Calculated properties

| Compound | Symmetry | Method | Poisson's ratio (Hill average) | Longitudinal speed of sound in a polycrystal [km/s] | Transverse speed of sound in a polycrystal [km/s] | Elastic Debye temperature [K] |
|---|---|---|---|---|---|---|
| Y3MgS | Pm-3m, No. 221 | PBEsol | 0.241 | 5.445 | 3.181 | 347.1 |